In₂Al₃GaAs₄P₂ in Cm, No. 8, at 2 GPa by GW (G0W0 from r2SCAN) => computed smallest direct gap 1.570 eV
Zr₂Pd in C2/m, No. 12 by PBEsol (remark: doubtful: it relaxed to a cell whose proportions differ from the given one's by over 8%) => formation energy -0.5 eV per atom
Sn₈PbGe in P4/m, No. 83 by HSE06 (remark: doubtful) => density of states within about 0.4 eV of the Fermi level 0.387 states/eV per atom
Pt₃Al in Pm3̄m, No. 221 by HSE06 => density of states within about 0.2 eV of the Fermi level 0.562 states/eV per atom, mean Fermi velocity 4.547 10⁵ m/s
A15 V₃As in Pm3̄n, No. 223 by PBEsol => volume 13 Å³ per atom
CaIrGe₃ in I4mm, No. 107 by PBEsol => elastic constant C33 161.4 GPa, elastic constant C44 32.52 GPa, Drude plasma energy (mean over directions) 4.130 eV, Drude plasma energy (in the basal plane) 3.747 eV, Drude plasma energy (along c) 4.806 eV, resistivity times mean free path, ρλ (mean over directions) 18.95 10⁻¹⁶ Ω m²
Gd2Ru3Pt in R-3m by HSE06 (remark: without LO-TO splitting) => highest zone-center phonon 248 cm⁻¹
TlCuTe in P4/nmm by r2SCAN+rVV10 => density 8.533 g/cm³, mean distance to the nearest neighbour 2.886 Å, lattice constant a 4.271 Å, lattice constant c 8.440 Å, mean distance from the Te site to its 4 nearest neighbours 2.659 Å
AlSb2O4Br in P4/mmm by M11 => computed smallest direct gap 7.273 eV, median energy of the optical transitions 11.79 eV
In₂SeS in Cm, No. 8, +2% uniaxial strain along [010], other dimensions held by HSE06+D3(BJ) => computed band gap 1.9 eV
Zr₄GaO₂S in P6̄m2, No. 187 by SevenNet-0 (machine-learned potential) => formation energy -1.6 eV per atom
PdPt₂Sb₂ in R3̄m, No. 166 by PET-OMat-S (machine-learned potential) => elastic constant C44 35.45 GPa, Poisson's ratio (Hill average) 0.405, longitudinal speed of sound in a polycrystal 3.490 km/s, transverse speed of sound in a polycrystal 1.397 km/s, elastic Debye temperature 172.3 K
Ba₂Au₄ZnGaIn₂ in C222, No. 21, +1% biaxial strain in the (001) plane by MACE-MPA-0 (machine-learned potential) (remark: without LO-TO splitting) => highest zone-center phonon 133 cm⁻¹
KLiPtF6 in P312 by PBEsol => formation energy -2.2 eV per atom
InAlSb₂ in P4̄m2, No. 115 by HISS+SOC => volume 32 Å³ per atom
Rb2AuH5 in I4mm by PBEsol+D3 => shear modulus (Hill average) 7.08 GPa, Young's modulus (Hill average) 18.50 GPa, elastic constant C11 23.94 GPa, elastic constant C12 12.90 GPa, elastic constant C13 11.58 GPa
Zr₃As₄ in I4̄3d, No. 220 by r2SCAN => density of states within about 0.4 eV of the Fermi level 0.208 states/eV per atom
ScBiS₃ in R3c, No. 161, -1.6% uniaxial strain along [1-100] by HSE06 (remark: without LO-TO splitting) => highest zone-center phonon 345 cm⁻¹
MgBeGe2As4 in I-4 by r2SCAN => formation energy -0.3 eV per atom
Cu₂GaZn₃ in P4̄m2, No. 115 by PBEsol => lowest optical phonon at the zone centre (negative if imaginary) 76.42 cm⁻¹, resistivity from phonons at 300 K (in the basal plane) 6.062 μΩ cm, resistivity from phonons at 300 K (along c) 6.519 μΩ cm, electron-phonon coupling constant λ 0.471, electrons' mean free path at 300 K 12.43 nm
SnSbAsO₆ in P312, No. 149 by MACE-MPA-0 (machine-learned potential) => bulk modulus 107 GPa
Cs₂Rb₂OAt₂ in I4/mmm, No. 139 by r2SCAN (remark: doubtful) => hole mass (harmonic mean over directions) 1.640 m_e
CsRb₂Na₃As₂ in R3̄m, No. 166 by r2SCAN+SOC => volume 38 Å³ per atom
Si2Ge3C in Imm2, +1% biaxial strain in the (001) plane by r2SCAN => volume 18 Å³ per atom
CsRbCdZrO₄ in I4̄, No. 82 by PBEsol => volume 21 Å³ per atom
Cr₃PdN in Pm3̄m, No. 221 by LDA => volume 11 Å³ per atom
Zr2InC in R3m by PBEsol (remark: without LO-TO splitting) => highest zone-center phonon 585 cm⁻¹
PtTi₂S₃Se₃ in P3m1, No. 156 by r2SCAN (remark: doubtful: it includes the strain energy of another functional's geometry) => formation energy -1.1 eV per atom
YZrPd₂Sb₂ in P3̄m1, No. 164 by MACE-MPA-0 (machine-learned potential) => volume 21 Å³ per atom
fluorite-type PtSn₂ by PET-OMAD-S (machine-learned potential) => shear modulus (Hill average) 14.30 GPa, Young's modulus (Hill average) 40.81 GPa, elastic constant C11 122.8 GPa, elastic constant C12 77.64 GPa, elastic constant C44 10.46 GPa, Poisson's ratio (Hill average) 0.427
Mg₂BN₂Br in C2/c, No. 15 by B3LYP => computed band gap 5.1 eV
InGaAlP₃ in Pmm2, No. 25 by r2SCAN => hole mass (harmonic mean over directions) 0.295 m_e